When PdUS2 (space group P21/c) is calculated with r²SCAN, with PBEsol+U's ε∞, the highest zone-centre vibrational frequency including the LO shift is 314 1/cm and the highest principal index of refraction is 4.48.
When Na6Cu3Ti2SnO12 (space group C2/m) is calculated with r²SCAN+U, with HSE06's ε∞, the highest zone-centre vibrational frequency including the LO shift is 669 1/cm and the birefringence in the static limit is 2.26.